compound  space group  theory  remark  relative energy E$_{rel}$ (reference: P63mc structure) [meV atom⁻¹]
SrCaNCl  P-6m2  LDA  doubtful: it includes the strain energy of another functional's geometry  0.29
hexagonal CaAuAs  P$\bar{6}$m2  r2SCAN  doubtful: it includes the strain energy of another functional's geometry  40.09
hexagonal BaPdO$_3$  P6$_3$/mmc  HSE06  doubtful: it includes the strain energy of another functional's geometry  12.96
hexagonal carborundum  P$\bar{6}$m2  RPA@r2SCAN  -  1471
cubic barium monoxide  F$\bar{4}$3m  PBEsol  -  -12.35
hexagonal TiTaAlC  P$\bar{6}$m2  PET-OMAD-S (machine-learned potential)  -  3.25